DFT results

formula & symmetry & case & theory & remark & result \\
\hline
aluminium arsenide (AlAs) & #216 & under [210] uniaxial tensile stress & r²SCAN & - & stiffness of the softest long-wavelength acoustic wave (at 22.5% tensile strain) 6.6 GPa \\
cobalt disilicide (CoSi$_2$) & #225 & fluorite structure, (110)[1$\bar{1}$0] shear, other stress components relaxed & r²SCAN & - & stiffness of the softest long-wavelength acoustic wave (at 14% shear strain) 26.5 GPa; stiffness of the softest long-wavelength acoustic wave (at 17.5% shear strain) 10.9 GPa \\
IrAl$_3$ & #194 & Na$_3$As prototype, fully relaxed shear in the (0001)[$\bar{1}$2$\bar{1}$0] slip system & r²SCAN & past the first instability in r2SCAN & stiffness of the softest long-wavelength acoustic wave (at 21% shear strain) -14.1 GPa; stiffness of the softest long-wavelength acoustic wave (at 24.5% shear strain) -52.2 GPa; stiffness of the softest long-wavelength acoustic wave (at 28% shear strain) -255.1 GPa \\
pentatitanium trisilicide (Ti$_5$Si$_3$) & #193 & Mn$_5$Si$_3$ prototype, fully relaxed shear in the (01$\bar{1}$0)[2$\bar{1}$$\bar{1}$0] slip system & r²SCAN & run without spin, though a magnetic state lies lower at the highest stress & stiffness of the softest long-wavelength acoustic wave (at 28% shear strain) 12.2 GPa \\
tungsten(IV) sulfide (WS$_2$) & #194 & 2H, tensile loading ∥ [2$\bar{1}$$\bar{1}$0], uniaxial stress state & r2SCAN+rVV10 & the structure may change to another form before the highest stress & stiffness of the softest long-wavelength acoustic wave (at 17.8% tensile strain) 5.9 GPa \\
cobalt metal (Co) & #225 & under [110] uniaxial tensile stress & PBEsol & past the first instability in PBEsol & stiffness of the softest long-wavelength acoustic wave (at 6.2% tensile strain) 30.5 GPa; stiffness of the softest long-wavelength acoustic wave (at 7.5% tensile strain) 21.1 GPa \\
Ru & Fm-3m & in tension along [110], other stresses relaxed & r²SCAN & - & stiffness of the softest long-wavelength acoustic wave (at 2.5% tensile strain) 118.2 GPa \\
ZnTe & F-43m & in tension along [100], other stresses relaxed & r²SCAN & - & stiffness of the softest long-wavelength acoustic wave (at 25% tensile strain) 2.2 GPa; stiffness of the softest long-wavelength acoustic wave (at 27.5% tensile strain) 1.4 GPa \\